First-principles data

DFT-HSE06 gives the Mg_Y defect in SrY2Si3O10 (space group P-1, No. 2) (lattice site 2i, frac. coords [0.34, 0.24, 0.69]) (remark: further charges may be stable) a trap level Et − Ev (-1/0) of 1.03 eV and a trap depth Ec − Et (-1/0) of 5.79 eV.

DFT-HSE06 gives the V_Si defect in pyrochlore-type scandium pyrosilicate a trap level Et − Ev (0/+2) of 1.15 eV, a trap depth Ec − Et (0/+2) of 4.52 eV, a trap level Et − Ev (-4/0) of 2.17 eV and a trap depth Ec − Et (-4/0) of 3.51 eV.

DFT-HSE06 predicts that the La_Ca defect in calcium magnesium silicide (space group Pnma, No. 62) has a trap level Et − Ev (0/+1) of 0.28 eV and a trap depth Ec − Et (0/+1) of 0.01 eV.

r2SCAN with HSE06 band edges gives the Sn_Bi defect in Ag3BiO3 (space group I4_1, No. 80) (Wyckoff position 8b at (0.1, 0.78, 0.63)) a trap level Et − Ev (-1/+1) of 1.52 eV and a trap depth Ec − Et (-1/+1) of 1.10 eV.

DD-RSH-CAM predicts that the H_i defect in AgBS2 (space group R3c, No. 161) has a trap level Et − Ev (-1/+1) of 1.71 eV and a trap depth Ec − Et (-1/+1) of 2.15 eV.

r2SCAN with HSE06 band edges predicts that the F_i defect in CaSnF6 (space group R-3, No. 148) has a trap level Et − Ev (0/+1) of 1.28 eV, a trap depth Ec − Et (0/+1) of 6.87 eV, a trap level Et − Ev (-1/0) of 2.97 eV and a trap depth Ec − Et (-1/0) of 5.18 eV.

DFT-HSE06 predicts that the Y_i defect in Y3IrO6 (space group R-3, No. 148) has a trap level Et − Ev (+1/+2) of 0.62 eV, a trap depth Ec − Et (+1/+2) of 3.23 eV, a trap level Et − Ev (0/+1) of 0.84 eV, a trap depth Ec − Et (0/+1) of 3.02 eV, a trap level Et − Ev (-1/0) of 1.50 eV and a trap depth Ec − Et (-1/0) of 2.35 eV.

r2SCAN with HSE06 band edges predicts that Bi on Ge's site in Bi4Ge3O12 (space group I-43d) has a trap level Et − Ev (-3/-1) of 3.67 eV and a trap depth Ec − Et (-3/-1) of 1.28 eV.